DFT results

Crystal & Space group & Method & Remark & Result \\
\hline
NiSi4P4 & P1 & r²SCAN & - & elastic constant (C24) 31.1 GPa; elastic constant (C25) -10.5 GPa; elastic constant (C26) -8.8 GPa; elastic constant (C34) -6.8 GPa; elastic constant (C35) 21.3 GPa; elastic constant (C36) 7.1 GPa \\
AcN2 & C2/c & r²SCAN & - & energy of formation -0.94 eV per atom \\
Rb3Tl2Br9 & P-3m1 & r2SCAN+rVV10 & - & energy above hull 16 meV/atom; cohesive energy 2.68 eV/atom; density 4.82 g/cm³; formation energy with spin-orbit coupling -1.204 eV/atom \\
Ca2MgPtAl3Ge2 & Amm2 & r²SCAN & metallic, and in good metals electrons carry most of the heat & bulk over shear modulus 1.40; longitudinal sound speed 5.56 km/s; transverse sound speed 3.36 km/s; mean sound speed 3.72 km/s; Debye temperature 413 K; minimum lattice thermal conductivity 0.95 W/(m K) \\
La2Cd3Sn3 & Pmmm & r²SCAN & - & reflectance (450 nm) 62 %; reflectance (550 nm) 67 %; reflectance (633 nm) 71 %; reflectance (650 nm) 71 % \\
BaMgIn & Pnma & r²SCAN & - & energy of formation -0.41 eV per atom \\
Cu2MnCl5 & Cm & r2SCAN+U+rVV10 & - & states at the Fermi level 0.034 per eV per atom \\
Ir5Zn2AlB2 & P4/mbm & r²SCAN & - & bulk modulus 255 GPa \\